Simulation summary

formula  space group  system  method  remark  formation energy [eV]
ZnCa2BaSe4  #63  neutral selenium-site vacancy (V_Se) (next to 4 Ca), 32-atom supercell, elemental reference states  PET-OMat-S (machine-learned potential)  -  4.1
InAu4  #12  neutral gold antisite on the indium site (Au_In), supercell of 30 atoms, under gold-rich conditions  PET-OMat-S (machine-learned potential)  -  0.0
Al4Pt2Mn  #166  neutral interstitial aluminum (Al_i), 28-atom supercell, elemental reference states  MACE-MPA-0 (machine-learned potential)  -  1.5
ordered Hf0.25Zr0.75S1.75Se0.25  #156  neutral sulfur-site vacancy (V_S) (site 1 of 7), 36-atom supercell, elemental reference states  rev-vdW-DF2  -  3.6
AlB2-type NbB2  P6/mmm  neutral B vacancy, 24-atom cell, Nb-rich  AM05  doubtful: it includes the strain energy of another functional's geometry  -0.5
Pd4LaP2  #136  neutral interstitial palladium (Pd_i), 28-atom supercell, elemental reference states  HSE06  doubtful: it includes the strain energy of another functional's geometry  1.7
Y2IrPt3Al4  P-4m2  neutral Y vacancy, 40-atom cell, from the pure elements  LDA  doubtful: it includes the strain energy of another functional's geometry  4.5
InTiHf2N  #123  neutral oxygen interstitial (O_i), 30-atom supercell, elemental reference states  MACE-MPA-0+D3(BJ) (machine-learned potential)  -  -4.0
MoW8  #139  neutral nitrogen interstitial (N_i), supercell of 27 atoms, under tungsten-rich conditions  HSE06  doubtful: it includes the strain energy of another functional's geometry  1.6
InAu12Pd3  #123  neutral palladium-site vacancy (V_Pd) (site 2 of 2), 32-atom supercell, elemental reference states  PBEsol  -  0.8
ZrPdSn  P63/mmc  neutral Pd-on-Sn antisite, 36-atom cell, from the pure elements  PBEsol  -  -0.1
Ag3Au  #139  neutral nitrogen interstitial (N_i), supercell of 32 atoms, under gold-rich conditions  PBEsol  doubtful  3.7
MgZn2O3  P-3m1  neutral H interstitial, 48-atom cell, from the pure elements  SevenNet-0 (machine-learned potential)  -  1.9
SrPtAuIn  R3m  neutral Sr vacancy, 32-atom cell, from the pure elements  PET-OMat-S (machine-learned potential)  -  3.1
Co3Rh  #194  neutral rhodium antisite on the cobalt site (Rh_Co), supercell of 24 atoms, under cobalt-rich conditions  BEEF-vdW  doubtful: it includes the strain energy of another functional's geometry  0.3
HgZn6S5Se2  R3m  neutral Zn vacancy (site 4 of 6), 42-atom cell, from the pure elements  optB88-vdW  doubtful: it includes the strain energy of another functional's geometry  3.9
La6Sb3As2Te  #12  neutral lanthanum-site vacancy (V_La) (next to 3 As and 3 Sb), 36-atom supercell, elemental reference states  PBEsol  -  5.2
Al8CuPt2Ir  #21  neutral copper antisite on the platinum site (Cu_Pt) (next to 8 Al and 2 Ir), 36-atom supercell, elemental reference states  r2SCAN+SOC  doubtful: it includes the strain energy of another functional's geometry  1.2
InYSe3  #156  neutral indium-site vacancy (V_In), 35-atom supercell, elemental reference states  r2SCAN+D3(BJ)  doubtful  4.4
Mg14YMn  P-6m2  neutral Mg vacancy (next to 10 Mg and 2 Y), 32-atom cell, from the pure elements  MACE-MPA-0 (machine-learned potential)  -  0.6
Ta2SrBa3O9  #176  neutral strontium antisite on the tantalum site (Sr_Ta), 30-atom supercell, elemental reference states  HSE06  doubtful: it includes the strain energy of another functional's geometry  10.3
Ir9Ta2Zr  #123  neutral hydrogen interstitial (H_i), 24-atom supercell, elemental reference states  HSE06  doubtful: it includes the strain energy of another functional's geometry  0.2
CoFe3Ta2  #166  neutral oxygen interstitial (O_i), 24-atom supercell, elemental reference states  PBEsol  -  -0.9
Sc6Sb2P  #189  neutral antimony-site vacancy (V_Sb), 27-atom supercell, elemental reference states  PBEsol  -  3.8
ordered HfS1.25Te0.75  #6  neutral interstitial hafnium (Hf_i), 24-atom supercell, elemental reference states  rVV10  -  -0.4
Ag3PdSc3O8  #12  neutral silver-site vacancy (V_Ag) (site 2 of 2), 30-atom supercell, elemental reference states  HSE06  doubtful: it includes the strain energy of another functional's geometry  1.9
ordered Sn6Ge0.5Si0.5O8  #156  neutral interstitial tin (Sn_i), 30-atom supercell, elemental reference states  PBEsol  -  1.8
Ti4NbCN4  R3m  neutral Ti vacancy (site 3 of 4), 40-atom cell, from the pure elements  HSE06  doubtful: it includes the strain energy of another functional's geometry  3.0
Al5NAs4  #8  neutral arsenic antisite on the aluminum site (As_Al) (site 2 of 5), 50-atom supercell, elemental reference states  LDA  doubtful: it includes the strain energy of another functional's geometry  2.3
GaRh5Y6  #12  neutral yttrium-site vacancy (V_Y) (next to 2 Ga, 6 Rh and 6 Y), 24-atom supercell, elemental reference states  HSE06  doubtful: it includes the strain energy of another functional's geometry  1.7
Ir6YGe3Si  #187  neutral silicon antisite on the germanium site (Si_Ge), 33-atom supercell, elemental reference states  optB88-vdW  doubtful: it includes the strain energy of another functional's geometry  -1.1
ordered K0.5Na0.5SnCl3  #146  neutral tin-site vacancy (V_Sn) (6-fold site), 40-atom supercell, elemental reference states  PBEsol  -  2.3